[r2SCAN+D3(BJ)] As₂O₃, nanosheet: ionization potential = 6.33 eV